First-principles data

Crystal  System  Method  Remark  Result
OH-terminated amorphous HfO2 (6.7 OH nm⁻²)  reaction O-H* + Hf(MeCp)2Me2 → O-Hf(MeCp)2Me* + CH4 (Hf(MeCp)2Me2 = dimethylbis(methylcyclopentadienyl)hafnium) at a full inhibitor layer of bis(dimethylamino)dimethylsilane (bound by SiMe2(NMe2)2 + H* → SiC4H12N* + C2H7N; 1.7 per nm²), 1.19 nm² of surface per supercell  rev-vdW-DF2//r²SCAN+rVV10  not checked against measurements; crowded by its periodic images; one patch of a glass that a learned potential made  activation barrier (from the adsorbed state) 1.90 eV
H-terminated Ge(100)-(2×1) (one H per dimer atom)  etch step (*Ge)2GeF2 + HF(g) → (*Ge)GeF3 + *GeH (HF breaking the Ge-Ge back bond; once the site has reacted with 1 HF), simulation box with 1.28 nm² in-plane area  r²SCAN+rVV10  this method missed its lab check on barriers  activation barrier (from the adsorbed state) 1.84 eV; transition-state energy (relative to the separated reactants) 1.36 eV; reverse barrier 1.48 eV
stepped Si(001)-2x1:Cl surface, SB steps, rebonded edge structure  reaction Ge2H6(g) + Cl* → GeH3* + GeH3Cl(g) (exchange with a surface group; the two bonds swap partners) at a surface Si atom that is rebonded to a step, slab model with a 4.73 nm² lateral cell  HSE06-D3(BJ)//r²SCAN+rVV10  not checked against measurements  activation barrier (from the adsorbed state) 2.22 eV; transition-state energy (relative to the separated reactants) 1.80 eV; overall barrier (largest rise from any state to a later one, desorption included) 2.22 eV
(0001) surface of β-Si3N4 covered by 6.0 NH2 and 6.0 NH per nm²  reaction N-W(NtBu)2(NMe2)* + NH3 → N-W(NtBu)2(NH2)* + HNMe2 (co-reactant's ligand exchange; following N-H* + W(NtBu)2(NMe2)2 → N-W(NtBu)2(NMe2)* + HNMe2; the grafted W is bonded to one NH of the surface), slab model with a 1.50 nm² lateral cell  HSE06-D3(BJ)//r²SCAN+rVV10  r2SCAN+rVV10 missed its lab check on barriers  activation barrier (from the adsorbed state) 1.04 eV; transition-state energy (relative to the separated reactants) 0.77 eV; reverse barrier (from the adsorbed products) 0.83 eV; overall barrier (largest rise from any state to a later one, desorption included) 1.04 eV
α-cristobalite SiO2(101) with 4.9 single silanols per nm²  etch step (*O)3Si(OH) + HCl(g) → (*O)3SiCl + H2O(g) (HCl replacing OH), 1.63 nm² cell  rev-vdW-DF2//r²SCAN+rVV10  r2SCAN+rVV10 missed its lab check on barriers  activation barrier (from the adsorbed state) 1.07 eV; transition-state energy (relative to the separated reactants) 0.67 eV; reverse barrier (from the adsorbed products) 0.71 eV; overall barrier (largest rise from any state to a later one, desorption included) 1.07 eV
amorphous Al2O3 with a surface OH concentration of 7.2 per nm²  reaction O-H* + SiMe3(NMe2) → O-SiMe3* + HNMe2 (first ligand exchange), slab model with a 1.11 nm² lateral cell  RPBE//r²SCAN+rVV10  r2SCAN+rVV10 missed its lab check on barriers; one patch of a glass that a learned potential made; the barrier may be largely the molecule's release from another site; the saddle may be that of another motion  activation barrier (from the adsorbed state) 0.30 eV; transition-state energy (relative to the separated reactants) 0.78 eV; reverse barrier (from the adsorbed products) 1.28 eV; overall barrier (largest rise from any state to a later one, desorption included) 0.88 eV
Si0.5Ge0.5(100)-(2×1), with one Cl on each dimer atom  etch step (*Ge)2GeCl2 + HCl(g) → (*Ge)GeCl3 + *GeH (HCl breaking the Ge-Ge back bond; once the site has reacted with 1 Cl2), at a site where one Ge atom starts bonded to Cl at 2.14, Cl at 2.25, Ge at 2.43, Ge at 2.53 Å, 1.22 nm² cell  HSE06-D3(BJ)//r²SCAN+rVV10  r2SCAN+rVV10 missed its lab check on barriers; includes the strain of a crowded layer; one random arrangement of the alloy  activation barrier (from the adsorbed state) 1.32 eV; transition-state energy (relative to the separated reactants) 1.03 eV; reverse barrier 1.69 eV
OH-terminated amorphous TiO2 (4.1 OH nm⁻²)  reaction C2H3O2* + H2O → AcOH + OH* at a full inhibitor layer of acetic acid (bound by AcOH + OH* → C2H3O2* + H2O; 4.1 per nm²), 1.46 nm² of surface per supercell  rev-vdW-DF2//r²SCAN+rVV10  r2SCAN+rVV10 missed its lab check on layers' densities and losses; includes a rearrangement of the surface; one patch of a glass that a learned potential made  activation barrier (from the adsorbed state) 0.01 eV
amorphous SiOCN network in which 11% of the atoms are hydrogen (simulation cell Si40O40N18C10H14)  reaction Si-C + H2O → Si-OH + H-C of one molecule with one Si-C bond, via the lowest-energy TS located among the bonds studied  r²SCAN+rVV10  barely checked against measurements; the glass is a bond-switching model; probably about 0.2 eV too low, to judge by coupled cluster on molecules  activation barrier (from the molecule's lowest state beside the bond) 1.07 eV
Pt(111) with 5.6 Cl/nm² on the terrace  etch step *PtCl2 + *Cl → PtCl3(g) (the Pt is an adatom, and takes Cl from the terrace), periodic surface cell, 1.07 nm² in area  rev-vdW-DF2//r²SCAN+rVV10  not checked against measurements; its electronic state is in doubt  activation barrier 0.42 eV; reverse barrier (from the adsorbed products) 0.51 eV
clean copper (111) surface  reaction H2 → H* + H*, 0.88 nm² of surface per supercell  r²SCAN+rVV10  this method missed its lab check on barriers  activation barrier (from the adsorbed state) 0.37 eV; transition-state energy (relative to the separated reactants) 0.33 eV
a-Si2N2O (NH2: 1.7 nm⁻², OH: 3.4 nm⁻², NH: 3.4 nm⁻²)  reaction N-H* + PH3 → N-PH2* + H2, 1.18 nm² of surface per supercell  optB88-vdW//r²SCAN+rVV10  r2SCAN+rVV10 missed its lab check on barriers; its edge-sharing tetrahedra may be unusually reactive; one patch of a glass that a learned potential made; the slab has a lower form  activation barrier (from the adsorbed state) 2.27 eV; transition-state energy (relative to the separated reactants) 1.88 eV